| compound | space group | case | method | remark | result |
|---|---|---|---|---|---|
| YIrSi | #62 | substitutional hafnium on the yttrium site, 6.25% Hf | DFT (PBEsol) | - | density of states within about 0.4 eV of the Fermi energy 0.429 states/eV per atom |
| Ba2Sr3In5Sn | P-6m2 | - | vdW-DF3-opt1 | - | density of states within about 0.4 eV of the Fermi energy 0.461 states/eV per atom |
| V$_{2}$Pd$_{5}$ | #15 | (0 0 1) surface, 10.4 Å film | TASK | - | total magnetic moment per atom 0.66 Bohr magnetons per atom |
| KTlTe$_{2}$ | #140 | substitutional antimony on the tellurium site, 1 in 16 | PBEsol+D3(BJ) | - | net μ$_{spin}$ per cell 1.043 Bohr magnetons; highest spin magnetic moment among all atomic sites 0.614 Bohr magnetons |
| Ca$_{2}$Pd$_{4}$CuAs$_{3}$ | #115 | - | DFT (PBEsol) | - | density of states within about 0.4 eV of the Fermi energy 0.491 states/eV per atom |
| TaPd$_{14}$Cu | #123 | substitutional iron on the palladium site (site 3 of 5), 1 in 28 | DFT (r2SCAN) | doubtful: the average over energy may be far from the value at the Fermi level itself, and can even change the other way | density of states within about 0.4 eV of the Fermi energy 0.856 states/eV per atom |
| InGa$_{3}$Al$_{2}$As$_{6}$ | #5 | substitutional zinc on the gallium site (site 1 of 2), 1 in 12 | hybrid DFT (HSE06) | doubtful: it includes the strain energy of another functional's geometry | ΔE$_{sub}$ 1.12 eV |
| Pd3Pt3AlIn | C2/m | - | DFT (r2SCAN) | - | crystallographic density D$_{x}$ 14.14 g/cm^3; mean nearest-neighbour distance 2.778 Å; lattice constant a 7.882 Å; b-axis length 7.897 Å; unit cell dimension c 5.556 Å; angle between the a and c axes of the conventional cell 134.7 degrees |
| Ce$_{5}$Si$_{3}$ | #140 | - | EV93 | - | highest spin magnetic moment among all atomic sites 0.898 Bohr magnetons |
| Ba$_{2}$Y$_{2}$Bi$_{2}$S | #139 | (1 0 0) surface, 7.7 Å film | hybrid DFT (HSE06) | - | work function 2.75 eV |
| Cd$_{2}$HgTe$_{3}$ | #36 | (1 0 0) surface, 13.8 Å film | hybrid DFT (HSE06) | - | conduction band minimum below the vacuum level 3.93 eV |
| V2Mn3Al | P4/mmm | (101) surface, 8.2 Å film | DFT (PBEsol) | doubtful | density of states within about 0.2 eV of the Fermi energy 0.788 states/eV per atom; degree of spin polarisation around E$_{F}$ -35.25 %; highest spin magnetic moment among all atomic sites 3.212 Bohr magnetons |
| CoNi3 | R-3m | - | PBEsol+DMFT | - | largest long-lived d-shell local moment in the paramagnetic state 0.983 Bohr magnetons; max. d-shell μ$_{inst}$ 1.672 Bohr magnetons; QP mass enhancement 2.325 |
| V$_{3}$MoO$_{6}$ | #146 | substitutional nitrogen on the oxygen site (site 2 of 2), 1 in 24 | DFT (r2SCAN) | doubtful | lattice constant a 4.960 Å; unit cell dimension c 14.35 Å; average nearest-neighbor distance at the 4-coordinate dopant site 1.975 Å; relative change in mean atomic volume -0.246 % |
| NbMnFeAl | #216 | substitutional vanadium on the niobium site, 1 in 8 | DFT (PBEsol) | - | density of states within about 0.4 eV of the Fermi energy 0.907 states/eV per atom; degree of spin polarisation around E$_{F}$ -52.90 %; net μ$_{spin}$ per cell 7.727 Bohr magnetons; highest spin magnetic moment among all atomic sites 0.861 Bohr magnetons |
| Ti$_{2}$AlO | #194 | neutral titanium-site vacancy, 32-atom cell, from the pure elements | SevenNet-0 (machine-learned potential) | - | E$_{form}$ 0.91 eV |
| HfTaNiSi$_{2}$ | #12 | (0 1 0) surface, 7.6 Å film | SOGGA | doubtful: it includes the strain energy of another functional's geometry | surface energy σ 2.78 J/m^2 |
| Cd$_{7}$S$_{5}$Se$_{2}$ | #119 | neutral cadmium-site vacancy (site 1 of 4), 28-atom cell | DD-RSH-CAM | doubtful: the moment doesn't fit the electron count, so bands are partly filled on this k-mesh | calculated largest energy gap near the Fermi level 1.303 eV; calculated gap between the highest occupied and lowest unoccupied levels 0.000 eV; net μ$_{spin}$ per cell 1 Bohr magnetons; highest spin magnetic moment among all atomic sites 0.368 Bohr magnetons |
| RuO$_{2}$ | #205 | substitutional rhodium on the ruthenium site, 1 in 8 | r²SCAN-L | doubtful: it includes the strain energy of another functional's geometry | ΔE$_{sub}$ 0.41 eV |
| ScInGaN$_{3}$ | #9 | neutral indium-site vacancy, 36-atom cell | DFT (r2SCAN) | - | net μ$_{spin}$ per cell 3 Bohr magnetons; highest spin magnetic moment among all atomic sites 0.659 Bohr magnetons |
| Ge$_{3}$Si$_{2}$C | #156 | neutral carbon-on-germanium antisite defect (next to 3 Ge and 1 Si), 24-atom cell | DFT (r2SCAN) | - | density of states within about 0.4 eV of the Fermi energy 0.106 states/eV per atom |
| Ba$_{2}$MgAs$_{2}$ | #72 | - | DFT (r2SCAN) | - | lattice constant a 7.177 Å; b-axis length 13.47 Å; unit cell dimension c 6.654 Å |
| HfZr3C2N2 | Pmm2 | Mo substituting for Zr (site 3 of 3), 1 in 12 | hybrid DFT (HSE06) | - | ΔE$_{sub}$ 2.71 eV |
| TaW$_{2}$Mo | #44 | neutral tungsten-on-molybdenum antisite defect, 36-atom cell | r²SCAN+SOC | - | density of states within about 0.4 eV of the Fermi energy 0.387 states/eV per atom |